formula & case & method & remark & transition level above valence band of bixbyite In2O3 (+4/+2) [eV] \\
\hline
oxygen vacancy complexed with 2 H in the vicinity of the interface of amorphous Al2O3 with bixbyite-type In2O3(001) & depth in a-Al2O3 = 0.1 Å, relative to interface 1 & DFT (r2SCAN) & one site in one model; one charge is only metastable; the passivant doesn't stay bonded at the defect; the defect moves or rebonds away from this site; includes a wider rearrangement of the stack; an unsure charge correction; its depth differs with its charge; the same calculation in HSE06 missed its lab check & 2.19 \\